{"formula": "bare w-ZnO(101̄0)", "case": "surface Zn atom (bonded to 3 O, and to I of the adsorbate; 0.1 Å below the adsorbate-free surface's top heavy atom; one of 2 alike) beside reacted SiH2I2 (split into H2ISi (on O and Zn) and I (on Zn)), surface coverage 0.75 nm⁻²", "xc": "r2SCAN on r2SCAN+rVV10 geometries", "remark": "other products may be lower", "Bader charge of Zn (ground state) [e]": 1.20, "Bader charge of Zn (with the core hole, counting its charge) [e]": 1.74, "range of the initial-state Zn 2p3/2 shifts over the like atoms (highest less lowest) [eV]": 0.08}
{"formula": "hydroxylated hexagonal La2O3(0001), with 10.0 OH per nm²", "case": "Zn atom (in C2H5Zn; bonded to C, and to 3 O of the surface) of the adsorbed product of the step O-H* + ZnEt2 → O-ZnEt* + C2H6, coverage 0.83 per nm²", "xc": "r2SCAN on r2SCAN+rVV10 geometries", "remark": "one of several forms of this termination; the surface is metastable, as it has a lower form; the product may have lower forms; a little less sure, as it converged slowly", "Bader charge of Zn (with the core hole, counting its charge) [e]": 1.65, "adsorbate's gain of Bader electrons with the core hole (which overstates the charge transfer)": 0.23}
{"formula": "Ni₂Al₃", "sg": "No. 164", "case": "vacancy-mediated migration of zinc, substitutional on the Ni site, paired with V_Ni", "xc": "r2SCAN meta-GGA", "Bader charge of Zn (in the lowest state) [e]": -1.45, "magnetic moment of Zn (in the lowest state) [μB]": 0, "relaxation volume (in the lowest state) [Å³]": 3.4, "shortest Zn-Al distance (in the lowest state) [Å]": 2.53, "shortest Zn-Ni distance (in the lowest state) [Å]": 2.70}
{"formula": "gold dialuminide", "sg": "No. 225", "case": "point defect Zn_{Al}", "xc": "r2SCAN meta-GGA", "Bader charge of Zn [e]": 0.39, "magnetic moment of Zn [μB]": 0, "relaxation volume [Å³]": 0.3, "shortest Zn-Au distance [Å]": 2.64, "shortest Zn-Al distance [Å]": 2.98}
{"formula": "NH/TiN(111) (1 ML, bulk-continuation N sites)", "case": "Zn atom (in C2H5Zn; bonded to C, and to 3 N of the surface) of the adsorbed product of the step N-H* + ZnEt2 → N-ZnEt* + C2H6, surface coverage 1.08 nm⁻²", "xc": "r2SCAN on r2SCAN+rVV10 geometries", "remark": "an idealized termination; the product may have lower forms", "Bader charge of Zn (ground state) [e]": 0.96}
{"formula": "bare monoclinic ZrO2(-111)", "case": "Zn atom (bonded to 3 O of the surface) of the adsorbed product of the step ZnEt* → Zn* + Et* (earlier: ZnEt2 dissociates at its bond to Et), coverage 0.75 per nm²", "xc": "r2SCAN on r2SCAN+rVV10 geometries", "remark": "the product may have lower forms; less sure, as electrons probably drifted into a level that the hole pulls down", "Bader charge of Zn (with the core hole, counting its charge) [e]": 1.68, "adsorbate's gain of Bader electrons with the core hole (which overstates the charge transfer)": 0.35}
{"formula": "HfC", "sg": "Fm-3m", "case": "Zn migration by the vacancy mechanism, on Hf's site, paired with a vacancy of Hf", "xc": "r2SCAN meta-GGA", "Bader charge of Zn (in the lowest state) [e]": 0.67, "magnetic moment of Zn (in the lowest state) [μB]": 0, "relaxation volume (in the lowest state) [Å³]": -5.0, "shortest Zn-C distance (in the lowest state) [Å]": 2.19}